formula  symmetry  case  method  remark  result  experiment
ordered Sn0.5Ge0.5Se  P21/m, #11  isolated sheet, 1-layer  rev-vdW-DF2  -  mean distance to the nearest neighbour 2.632 Å; height between the outermost atoms 8.425 Å; lattice constant a 4.059 Å; lattice constant b 4.435 Å  -
Mg2SnSiN4  I-4, #82  silver replacing magnesium (site 1 of 2), 1-in-8 replacement  PBEsol  -  lattice constant a 4.756 Å; lattice constant c 8.712 Å; mean distance from the doped site to its 4 nearest neighbours 2.221 Å; change in volume per atom 0.926 %  -
BiSbSeTe2  P2/m  -  optB88-vdW  -  formation energy -0.27 eV/atom  -
Y2ScInN4  R-3m, #166  -  PBEsol  -  volume 13.1 Å³/atom  -
YAlSc4In2N8  C2/m, #12  -  HSE06  doubtful: it includes the strain energy of another functional's geometry  energy of mixing from YSc2InN4 and AlSc2InN4 in the P2/m structure 30.11 meV/atom  -
ordered InSe0.5S0.5  R3m, #160  isolated sheet, 1-layer  PET-MAD-S 1.6+D3(BJ) (machine-learned potential)  -  cleavage energy 0.30 J/m2  -
Al  -  (001) facet, film thickness 6.0 Å  MS2  -  work function 4.47 eV  work function 4.41 eV (fcc, (001) face)
rock-salt GaN  Fm-3m  -  PBEsol  doubtful  static dielectric constant 57.4  GaN (wurtzite, P63mc): static permittivity 9
SnC  Pnnm, #58  (001) facet, film thickness 7.1 Å  PBEsol  -  surface energy 0.73 J/m2  -
rhombohedral SbI3  R-3  sheet, 3 layers  r2SCAN+rVV10  -  electron affinity 3.91 eV  -
CsSbO2  C2/c, #15  (001) facet, film thickness 4.7 Å  PBEsol  -  ionization potential 4.40 eV  -
GeSi6  Cm, #8  carbon replacing germanium (site 2 of 2), 1-in-6 replacement  HSE06@PBE  doubtful: the k-points may have missed a band edge, or a crossing of bands  calculated widest gap near the Fermi level 1.135 eV; calculated gap between filled and empty levels 1.135 eV  -
In2BPAs2  I-4m2, #119  -  PBE+D3  -  calculated band gap 0.00 eV  -
hexagonal MnCoGe  P63/mmc, #194  (11-20) facet, film thickness 4.1 Å  PBE  -  mean distance to the nearest neighbour 2.476 Å; distance between the film's outermost nuclei 2.452 Å; shortest distance between two atoms 2.456 Å  -
NiFe  -  film with its surfaces parallel to the (110) planes, approx. thickness: 9 Å, orientation: {100} (parent cubic basis)  PBEsol  -  magnetic moment 1.71 μB/atom  -
Zn4HfSiO8  I-4, #82  neutral silicon self-interstitial, 28-atom host supercell, chemical potentials taken from the elemental phases  MACE-MPA-0 (machine-learned potential)  -  formation energy 2.33 eV  -
Ba2TiSnO6  Fm-3m, #225  neutral tin monovacancy, 40-atom host supercell, chemical potentials taken from the elemental phases  r2SCAN+D3(BJ)-ATM  -  formation energy 11.22 eV  -
WSeS  P-6m2  V substituting for W (next to 3 S and 3 Se), 25% V  LDA  doubtful: the moment doesn't fit the electron count, so bands are partly filled on this k-mesh  net spin moment of the cell 0.597 μB; largest spin moment on one atom 0.511 μB  -
Mn3Ge  P63/mmc, #194  (0001) facet, film thickness 6.3 Å  PBE  -  calculated band gap 0.00 eV  bulk Mn3Ge (phase not stated): band gap 0 eV (a metal, no gap)
TaNbS2Se2  P-6m2  neutral Se vacancy, 24-atom cell, from the pure elements  LDA  doubtful: it includes the strain energy of another functional's geometry  formation energy 2.66 eV  -
Ni6AuCu2Sn3  P-3m1, #164  (10-10) facet, film thickness 7.3 Å  PBEsol  -  surface energy 1.44 J/m2  -
HfSn3Ge2Si2O16  P1  -  PBEsol  doubtful: the cell and its end members may not have kept one structure  energy of mixing from Sn2GeSiO8 and Hf2GeSiO8 in the C2 structure 10.88 meV/atom  -
Ti4CN  Cmmm, #65  -  PBEsol  doubtful: it includes the strain energy of another functional's geometry  formation energy -1.19 eV/atom  -
VTaC2  P4/mmm, #123  (110) facet, film thickness 8.7 Å  PBEsol  -  density of states within about 0.2 eV of the Fermi level 0.527 states/eV per atom  -